Computed values

We ran r2SCAN + transition-state theory on interstitial hydrogen in amorphous indium gallium magnesium oxide (In:Ga:Mg = 1:1:1) (site-averaged) (remark: a learned potential made the glass; not checked against measurements) and found that its log10(k/s⁻¹) for the lowest-barrier proton transfer between O atoms at 100 °C, q = +1 is 4.7, its log10(k/s⁻¹) for the lowest-barrier proton transfer between O atoms at 250 °C, q = +1 is 7.1 and its log10(k/s⁻¹) for the lowest-barrier proton transfer between O atoms at 400 °C, q = +1 is 8.4. When the reaction O-AlMe(OiPr)* + OH → O-Al(OH)(OiPr)* + Me (ligand's substitution by a radical; following O-H* + AlMe2(OiPr) → O-AlMe(OiPr)* + CH4; the grafted Al is bonded to one O and one OH of the surface) on α-cristobalite SiO2(101) with 4.9 single Si-OH groups per nm² (1.63 nm² surface cell) is calculated with ωB97M-V//r2SCAN+rVV10 (remark: not checked against measurements), the net reaction energy including product desorption, from separated reactants to separated products is -1.94 eV, the reaction energy from separated reactants to adsorbed products, before desorption is -2.23 eV and the energy of desorption of the gaseous product is 0.29 eV. When a CH3O adlayer on the Al/Cu-terminated (001) surface of η2-CuAl (axis setting b < c < a) (surface cell area 1.23 nm²) is calculated with rev-vdW-DF2, the surface work function at 0.8 adsorbates/nm² is 3.81 eV and the layer-averaged Bader charge of the adsorbates at a surface density of 0.8 nm⁻² is -0.93 e. We ran rev-vdW-DF2 on the reaction HCN* → CH* + N* on Si-terminated NbSi2(10-12) precovered with 2.0 N per nm² (surface cell area 1.53 nm²) (remark: this method missed its lab check on clean surfaces' barriers; the surface itself rearranges; the search may have missed a lower arrangement of the layer) and found that its activation energy (Ea) relative to the adsorbed reactant state is 1.02 eV, its Ea,rev (from separately adsorbed products) is 1.72 eV and its ETS(covered) − ETS(clean), both relative to the gas phase is 0.16 eV. When the reaction AlH3(N(CH3)3)* → AlH3* + N(CH3)3* on Rh(111) precovered with 1.3 hfac per nm² (1.57 nm² cell, hfac: hexafluoroacetylacetonate) is calculated with harmonic transition-state theory on rev-vdW-DF2 (remark: this method missed its lab check on clean surfaces' barriers; it may split as it lands; only an estimate, as no saddle converged; may be too fast, as any rise to the separated fragments isn't counted), the log10 of the rate constant of the forward reaction in s⁻¹ at 200 °C is -12.4, the log10 of the rate constant of the forward reaction in s⁻¹ at 300 °C is -7.7 and the log10 of the rate constant of the forward reaction in s⁻¹ at 400 °C is -4.3. We ran HISS on H_i in a-In-Hf-O (In:Hf = 5:1) (remark: a learned potential made the glass; not checked against measurements; some of its traps are shallow in r2SCAN, and may ionise in a larger cell) and found that its σ of ε(+1/-1) over sites is 0.24 eV and its standard deviation over sites of the transition level ε(+1/-1), including any exothermic hop at each charge is 0.22 eV. We ran LAK on r2SCAN geometries on an O atom (bonded to 3 Ga; 2.71 Å from the defect) at interstitial H (charge -1; as a hydroxyl; nearest metals Ga at 2.3 Å, Ga at 2.5 Å, Ga at 2.6 Å, Ga at 2.7 Å and Ga at 2.9 Å) in amorphous In-Ga mixed oxide with a molar In-to-Ga ratio of 1:5 (remark: such values missed their lab check; a learned potential made the glass; metals trap two of the electrons, and in HSE06 such forms are almost never as stable as charge +1; includes a lasting rearrangement of the glass) and found that its electric quadrupole coupling constant C_Q of the O-17 nucleus is 6.10 MHz. We ran PBEsol on HSE06 geometries on an In dangling bond (backed by two P and one O) (charge 0; spin moment 1 μB; 0.4 Å into the InP from the interface; nearest its centre are In at 0.0 Å, O at 2.2 Å and P at 2.6 Å) in a stack of Al2O3 on indium-terminated (001) InP (remark: atoms' shifts narrowly missed their lab check; one small model of the interface) and found that its initial-state O 1s binding energy shift due to the defect, for a single atom 4.3 Å from the defect centre is 0.07 eV. When vacancy-mediated indium diffusion in molybdenum monocarbide in P-6m2, #187 (Mo sublattice, paired with V_Mo, rich limits at the elemental references or the onset of spontaneous vacancy formation, other compounds not considered) is calculated with PBEsol on r2SCAN geometries (remark: the same calculation in r2SCAN missed its lab check; diffusion in real samples may be far faster), the Mo-rich activation energy for diffusion via equilibrium vacancies is 9.19 eV and the C-rich activation energy for diffusion via equilibrium vacancies is 8.74 eV. We ran DFT-r2SCAN on O vacancy with added N near the amorphous La2O3/amorphous HfO2 interface (0.5 Å into the a-HfO2 from interface 1) (remark: one site in one model; a lower structure may be missing; not checked against measurements) and found that its ΔE of the passivation reaction with N2 molecules as reference, EF = midgap of a-La2O3 (ΔE < 0 exothermic) is -0.35 eV and its ΔE_pass for NH3 → passivated defect + 3/2 H2, EF at midgap of a-La2O3 (negative = exothermic) is 0.64 eV. We ran DFT-HSE06 on strontium at the hafnium position neighboring a vacant oxygen site (Sr_Hf–Va_O) in ordered Hf0.5Zr0.5O2 in Pc, #7 (polar orthorhombic phase, Hf and Zr in alternate (001) planes, charge +1, spin 1/2, on the O site with 2 Hf and 1 Zr at a mean 2.11 Å, about C1 symmetry, nucleus: Sr with 7 O at 2.30 to 2.72 Å, part of the defect, 2.65 Å from the atom with the most spin) (remark: this charge is never the stable one) and found that its ⁸⁷Sr quadrupole coupling e²Qq/h is -120 MHz, its quadrupole asymmetry parameter is 0.52, its N↑ − N↓ in the atom's Voronoi cell is 0.007 electrons, its Np↑ − Np↓ in the atom's PAW sphere is 0.003 electrons, its integrated d spin density inside the atomic PAW sphere is 0.004 electrons and its f-projected spin magnetization within the atom's PAW sphere is 0.001 electrons. When an Al atom (bonded to 3 Cl, and to O of the surface) of intact adsorbed AlCl3 on fluorinated monoclinic HfO2(001), with 7.6 bridging F per nm² (coverage 0.95 per nm²) is calculated with r2SCAN on r2SCAN+rVV10 geometries (remark: one of several forms of this termination; the surface is metastable, as it has a lower form), the initial-state Bader charge of Al (no core hole) is 2.41 e, the Bader charge on Al in the core-hole state, including the charge of the hole is 2.62 e and the adsorbate Bader electron gain in the core-hole state (overstates charge transfer) is 0.20.